First-principles data

Calculations on an O atom (bonded to 2 In and 1 Ga at 1.84 to 2.41 Å) in low-density a-InGaZnO$_4$ (ρ = 4.75 g/cm³) (defect-free, quenched sample 2) with LAK on r2SCAN geometries (remark: such values missed their lab check; a learned potential made the glass) yield a quadrupole coupling C_Q of ¹⁷O of -4.43 MHz.